| formula | space group | case | method | calculated energy gap [eV] |
|---|---|---|---|---|
| Al2Co3Nb | P4/mmm, no. 123 | - | DFT (PBEsol) | 0.00 |
| Cu3AlPt2TaTi | Pmm2, no. 25 | - | PBEsol+DMFT | 0.00 |
| Ba2SeH2 | P-3m1 | - | SCAN+rVV10 | 2.23 |
| ordered In0.6Al0.4P0.2Sb0.8 | Cm, no. 8 | - | MS-PBEl | 0.40 |
| Nb2ScO6(001) surface | P2_1/c, no. 14 | 11.3 Å thin film | MS-B86bl | 0.80 |
| AlPdZr2(110) surface | P4/mmm, no. 123 | 6.4 Å thin film | HSE12s | 0.00 |
| TaW2Mo4 | Cm | - | HSE12s | 0.00 |
| Ta4GeSi | P4/mcc | (101) surface, 5.9 Å film | r2SCAN meta-GGA | 0.00 |
| Ag4Sr4Te3SBr4 | I4mm, no. 107 | - | r2SCAN meta-GGA | 1.41 |
| Al8Rh2Fe | - | (001) thin film, about 11 Å thick, orientation given in the ordered crystal's axes, with gallium in place of the outermost aluminum | HSE06 hybrid DFT | 0.00 |
| Ir3V(311) surface | Pm-3m, no. 221 | 6.9 Å thin film | HSE06 hybrid DFT | 0.00 |
| Sn3AuNi(100) surface | P2_1/c, no. 14 | 13.1 Å thin film | DFT (PBEsol) | 0.00 |
| PbSe2 | Pa-3, no. 205 | - | DFT (PBEsol) | 0.28 |
| Ba2ThAg2Se5 | C2/m | (100) surface, 6.3 Å film | HSE03 | 1.00 |
| Mo3TaTi(110) surface | Fmm2, no. 42 | 10.4 Å thin film | vdW-DF | 0.00 |
| BaCaMo2O8 | I-4 | - | r2SCAN meta-GGA | 4.04 |